Simulation summary

compound & space group & system & functional & remark & result & measured \\
\hline
pristine Ru(0001) & - & W atom (in F3W; bonded to 3 F, and to 2 Ru of the surface) of the adsorbed product of the step WF4* → WF3* + F* (earlier: WF6 dissociates at its bond to F, then the fragment gives F to the face), θ = 0.99 nm⁻² & r2SCAN ΔSCF on r2SCAN+rVV10 geometries & its lab check passed, but had no case like this; its calibration, in a metal, may not carry over; the product may have lower forms; less sure for a transition metal in a compound & binding energy E$_{b}$ of the tungsten 4f7/2 level with respect to the Fermi energy after calibration to one experimental line 32.55 eV & - \\
hydroxylated α-cristobalite SiO$_{2}$(101) (single silanols, 4.9 OH/nm²) & - & C atom (in C9H24N3Zr; bonded to 3 H and N; 3.9 Å above the adsorbate-free surface's top heavy atom; one of 2 alike) of the adsorbed product of the step O-H* + Zr(NEtMe)4 → O-Zr(NEtMe)3* + HNEtMe, θ = 0.61 nm⁻² & HSE06 ΔSCF on r2SCAN+rVV10 geometries & its lab check passed, but had no case like this; the product may have lower forms & BE(C 1s) relative to E$_{vac}$ of the surface prior to adsorption (single-line experimental calibration) 290.67 eV & - \\
a-InGaZnO$_{4}$ (cooling rate 270 K/ps) & - & O atom (neighbours Ga at 1.89 Å (which has 4 O), In at 2.15 Å (6 O), In at 2.30 Å (5 O), In at 2.37 Å (4 O); 2.45 Å from the defect) at interstitial H (charge -1; as H on metal; nearest metals In at 1.9 Å, In at 1.9 Å, Zn at 2.9 Å, Ga at 3.1 Å and Zn at 3.7 Å) & LAK ΔSCF on r2SCAN geometries & not checked against measurements; a learned potential made the glass; usually not the lowest form at this charge; without the cell's charged background, about 0.2 eV higher per unit of positive charge & O 1s core-level shift (CLS) from the mean O binding energy in the pristine film -0.34 eV & - \\
c-elemental silicon & - & point defect Co$_\text{Si}$, total magnetic moment 2 μB for q = -1 and 3 μB for q = -2 & HISS & this method missed its lab check & trap level E$_{t}$ − E$_{v}$ (−/2−) 1.05 eV; trap depth E$_{c}$ − E$_{t}$ (−/2−) 0.37 eV & Si (Fd-3m): defect level below the conduction band 0.53 eV (for Co, acceptor, Co2- level) \\
isolated W adatom on Mo(100) & - & - & transition-state theory on PBEsol & the same calculation in r2SCAN+rVV10 missed its lab check on barriers & rate constant k$_{hop}$(25 °C) per path, easiest direction 1.4e-28 s⁻¹; rate constant k$_{hop}$(100 °C) per path, easiest direction 1.8e-20 s⁻¹; rate constant k$_{hop}$(250 °C) per path, easiest direction 3e-11 s⁻¹; rate constant k$_{hop}$(400 °C) per path, easiest direction 4e-06 s⁻¹ & - \\
a-HfO$_{2}$ slab with 6.7 surface OH per nm² & - & reaction [C6H5N]H* + Hf(NMe2)4 → [C6H5N]Hf(NMe2)3* + HNMe2 (Hf(NMe2)4 = tetrakis(dimethylamido)hafnium) at a full inhibitor layer of aniline (bound by aniline + OH* → C6H6N* + H2O; 4.2 per nm²), surface cell area 1.19 nm², p = 10 Pa & transition-state theory on ωB97M-V//r2SCAN+rVV10 & not checked against measurements; a higher saddle may lie on the way; an unconfirmed saddle; one patch of a glass that a learned potential made; with estimated vibrations & Arrhenius activation energy of the surface reaction starting from the adsorbed state at 250 °C 1.72 eV; log10 of the rate constant from the adsorbed state in s⁻¹ at 250 °C -7.5; decadic logarithm of the reaction probability per incident molecule at 250 °C -19.8 & - \\
LiPd & P-6m2 & - & DFT-r2SCAN & not checked against measurements & open Fermi surface sheets as a percentage of total Fermi surface area 79 %; closed electron pockets, proportion of FS area 21 % & - \\